Formula; System; Theory; Remark; Optical permittivity along a; Optical permittivity along b; Optical permittivity along c
RP-structured Ca2TiO4; stress-free, space group Pbca, the ideal Ruddlesden-Popper cell's axes a ≤ b; LDA; the same calculation in PBEsol on the r2SCAN+rVV10 structure missed its lab check; 5.16; 5.16; 4.83
TiO2 in the rutile structure with Mg on 1 of the Ti sites and 1 O site left vacant in 8 formula units; (110) film commensurately strained to a IrO2 substrate, minimum-energy configuration among those examined, Cm symmetry, ideal rutile axes ordered a ≤ b; PBEsol; "the same calculation in PBEsol on the r2SCAN+rVV10 structure missed its lab check; for one orientation of the dopants; its symmetry isn't settled"; 6.19; 6.19; 6.50
(Al, H) co-doped rutile TiO2 (1 Ti-site Al and 1 interstitial H in 8 f.u.); MoO2-clamped (110) epitaxial film, most stable arrangement identified, space group P1, ideal rutile axis convention with a ≤ b; PBEsol; the same calculation in PBEsol on the r2SCAN+rVV10 structure missed its lab check; 5.74; 5.87; 7.17
perovskite CaTiO3 with 5 Sn for Ti in 8 formula units; one quasi-random cell, stress-free, space group P1, pseudocubic axes a ≤ b ≤ c; PBEsol; the same calculation in PBEsol on the r2SCAN+rVV10 structure missed its lab check; 4.79; 4.84; 4.79